Calculated properties

initially clean asymmetric-dimer Si(100)-p(2×2) with HBr added to a coverage of 3.4 × 10¹⁴ cm⁻², recoil ejection of SiBr from the surface, individual trajectory after a 19.03 eV surface-normal kick toward the vacuum on SiBr as a whole, linked to the slab by 3 Si–Si bonds, its Si located 2.07 Å below the uppermost atom, 1.18 nm² cell at 0 K | r2SCAN molecular dynamics | greatest force pulling the SiBr back: 4.59 eV/Å | rise of the SiBr at the greatest force: 1.21 Å | angle of its flight from the normal (as the SiBr comes clear): 9 degrees | kinetic energy of its lateral motion (as the SiBr comes clear): 0.21 eV | kinetic energy of its rotation and vibration (as the SiBr comes clear): 0.01 eV | kinetic energy of the slab (as the SiBr comes clear): 0.67 eV